Simulation summary

Co-Ni-Ga compound CoNi6Ga (P4/mmm, #123), (201) facet / r2SCAN meta-GGA / surface energy γ 1.97 J m⁻²
Sn7Ge3 (Imm2) / r2SCAN meta-GGA / volume per atom 31.4 Å^3/atom
RbSrBr3 (rubidium strontium bromide) (Pnma, #62) / r2SCAN meta-GGA / ρ 3.54 g/cc / formation energy with respect to competing phases 9 meV atom⁻¹ / cohesive energy 3.57 eV atom⁻¹
B2 CoGa (Pm-3m) / r2SCAN meta-GGA / largest site-resolved magnetic moment 0.72 Bohr magnetons / magnetisation μ_0M 0.00 T / absolute spin polarisation at the Fermi level 0.00 % / ferromagnetic stabilization energy relative to the lowest competing magnetic order -39 meV per magnetic atom
Co2ZrO4 (cobalt zirconium oxide) (I41/a, #88) / r2SCAN meta-GGA / ρ 6.22 g/cc / formation energy with respect to competing phases 178 meV atom⁻¹ / cohesive energy 5.89 eV atom⁻¹
SrCuSF (P4/nmm) / r2SCAN meta-GGA / ρ 5.01 g/cc / formation energy with respect to competing phases -17 meV atom⁻¹ / cohesive energy 4.69 eV atom⁻¹
Cs-Au-Bi compound Cs2AuBi (P42/m, #84), (100) facet / r2SCAN meta-GGA (remark: perhaps lowered by a distortion) / surface energy γ 0.25 J m⁻²
KSrBe2(BO3)2F (P63/m) / HSE06 hybrid DFT / theoretical energy band gap 6.74 eV
Y3CuO5 (P31m) / r2SCAN meta-GGA / volume per atom 15.3 Å^3/atom
CrF3 (chromium fluoride) (P6322, #182) / r2SCAN+U+rVV10 / net magnetization 0.00 μ_B/atom
Mn-Fe-Ir-Ga compound Mn3Fe6Ir3Ga4 (Cm, #8) / r2SCAN meta-GGA / ρ 10.79 g/cc / formation energy with respect to competing phases 106 meV atom⁻¹ / cohesive energy 4.59 eV atom⁻¹ / Fermi-level density of states 0.36 per eV per atom
Li3Mo4O5N3 (Cmc21, #36) / r2SCANh / theoretical smallest direct band-gap energy E_g,dir 1.87 eV / ρ 5.98 g/cc / formation energy with respect to competing phases -7 meV atom⁻¹